- In3Pd2(11-20) surface [P-3m1, No. 164], 9.1 Å film: GGA-PBEsol surface energy 1.00 J/m²
- Ga5PtRh4(101) surface [P4/mmm, No. 123], 8.6 Å film: r²SCAN computed band gap 0.00 eV
- AgBa2 [P-3m1, No. 164], substitutional lithium on the silver site, 1 in 9: GGA-PBEsol density of states within about 0.4 eV of the Fermi level 1.111 states/eV per atom
- TaRh3, (0001) film, about 11 Å thick, with Cu for the outermost Rh: HSE computed band gap 0.00 eV
- SnTi2, film, in (10-10) orientation,, about 8 Å thick, with Ga for the outermost Sn: GGA-PBEsol density of states within about 0.2 eV of the Fermi level 1.256 states/eV per atom, spin polarisation near the Fermi level -4.06 %, largest spin moment on one atom 0.437 μB
- FeCoPt [I4mm], (110) surface, 5.7 Å film: HSEsol (remark: doubtful: the cells may be in different spin or electronic states, so their differences needn't come from the stated change) work function 4.91 eV
- MoW4Ta(001) surface [P2_1/m, No. 11], 15.5 Å film: r2SCAN+rVV10 density of states within about 0.2 eV of the Fermi level 0.491 states/eV per atom
- PtNaRbF6 [P312, No. 149], neutral argon interstitial, 27-atom cell: GGA-PBEsol computed widest gap near the Fermi level 2.752 eV, computed gap between filled and empty levels 2.752 eV